Computed values

LaLuInF₇ (space group Amm2, no. 38) was studied in optB88-vdW, where its conduction-band effective mass equals 1.02 m_0.

AgZn2GaSe4 (space group I-42m) (-2.4% uniaxial strain along [110]) was studied in r2SCAN, where its average volume per atom equals 24 Å^3/atom.